First-principles data

rhombohedral NiAlO2 (R-3m) by r²SCAN+U (remark: the magnetic order is undecided) → largest site-resolved magnetic moment 1.04 Bohr magnetons, magnetisation μ0M 0.30 T, magnitude of the spin polarization at the Fermi level 100 %, FM stabilisation energy against the most favourable competing order -1 meV per magnetic atom
BaCaFe2O5 (P4/mmm) by r²SCAN → largest site-resolved magnetic moment 3.58 Bohr magnetons, magnetisation μ0M 0.00 T, FM stabilisation energy against the most favourable competing order -367 meV per magnetic atom
orthorhombic CaIrZn2 (Cmcm) by r²SCAN → compression modulus 46 GPa
monoclinic NaNbV2O8 (P2_1) by r²SCAN+rVV10 → formation enthalpy -2.62 eV/atom
hexagonal BaAl2 (P6/mmm) by r²SCAN → shear modulus μ 26 GPa, E 65 GPa
hexagonal Fe2BP3O12 (P6_3/m) by r²SCAN+U → mass density 3.25 g/cm^3, energy relative to the most stable decomposition products -3 meV atom⁻¹ [measured: density 3.27 g/cm³ (hexagonal, calculated from X-ray cell)]
orthorhombic CsNpO4 (Cmcm) by PBE → mass density 5.85 g/cm^3, energy relative to the most stable decomposition products -84 meV atom⁻¹, cohesive energy per atom 5.52 eV/atom
cubic ThMgZn2 (Fm-3m) by r²SCAN → mass density 7.55 g/cm^3, energy relative to the most stable decomposition products 23 meV atom⁻¹, cohesive energy per atom 2.87 eV/atom, D(EF) 0.39 per eV per atom